Compound, Case, Functional, Remark, Result
a-Ta₂O₅ with a surface OH coverage of 4.7 per nm², "reaction O-H* + Hf(MeCp)2Me(OMe) → O-Hf(MeCp)2(OMe)* + CH4 (Hf(MeCp)2Me(OMe) = methoxo(methyl)bis(methylcyclopentadienyl)hafnium), in-plane cell area 1.27 nm²", r2SCAN+rVV10, one patch of a glass that a learned potential made; the slab has a lower form, final-state (FS) bond length of the new Hf–O bond 1.97 Å
a-HfO₂ with a surface OH coverage of 6.7 per nm², "reaction OH* + Hacac → acac* + H2O (Hacac = acetylacetone (enol)), in-plane cell area 1.19 nm²", r2SCAN+rVV10, one patch of a glass that a learned potential made, final-state (FS) bond length of the new Hf–O bond 2.19 Å
hydroxylated monoclinic ZrO₂(1̄11) facet bearing 4.5 bridging OH groups per square nanometer, "reaction O-H* + HfCpCl3 → O-HfCl3* + CpH (HfCpCl3 = trichloro(cyclopentadienyl)hafnium), in-plane cell area 1.33 nm²", r2SCAN+rVV10, -, final-state (FS) bond length of the new Hf–O bond 1.86 Å
α-cristobalite SiO₂(101) with single silanols (one OH per surface Si) at 4.9 per nm², "reaction O-HfI3* + H2O + H2O → O-HfI2(OH)* + HI + H2O (co-reactant's ligand exchange; following O-H* + HfI4 → O-HfI3* + HI; the grafted Hf is bonded to one O and one OH of the surface), in-plane supercell area 1.63 nm²", r2SCAN+rVV10, -, formed Hf-O bond length in the final state (FS) 1.97 Å